Calculated properties

m-HfO2, sulfur–strontium defect pair (S_O–Sr_Hf), minimum-energy configuration at every charge state | DD-r2SCAN (remark: not checked against measurements) | relaxation volume (charge +2, Fermi level at the valence band top) 17.4 Å³ | relaxation volume (charge +2, Fermi level at the conduction band bottom) 19.9 Å³ | slope of the formation energy with tensile biaxial strain in the (001) plane (charge +2, Fermi level at the valence band top) -388 meV/% | slope of the formation energy with tensile strain under uniaxial stress along [100] (charge +2, Fermi level at the valence band top) -124 meV/%